Simulation summary

[r2SCAN on HSE06 geometries] corundum (aluminum oxide), complex formed by Al-site Si and a native O interstitial (Si_{Al}–O_{i}), defect charge 0, electron spin 1/2, point symmetry ~C1 (remark: this charge is never the stable one): N↑ − N↓ summed over all Al atoms = -0.01 electrons, N↑ − N↓ summed over all O atoms = 1.01 electrons, N↑ − N↓ summed over all Si atoms = 0.01 electrons
[r2SCAN on HSE06 geometries] wurtzite AlN [P63mc], Hf on Al's site next to S on N's site, charge +1, spin 1/2, about Cs symmetry: N↑ − N↓ summed over all Al atoms = 0.21 electrons, N↑ − N↓ summed over all Hf atoms = 0.50 electrons, N↑ − N↓ summed over all N atoms = 0.21 electrons, N↑ − N↓ summed over all S atoms = 0.08 electrons